Calculated properties

## AuAsTe₄(010) (C2/m), film thickness 6.3 Å
DFT-PBEsol results
work function: 4.9 eV

## Ba₈RhPt₃ (R3̄m)
MS0 results
density of states within about 0.4 eV of the Fermi level: 0.583 states/eV per atom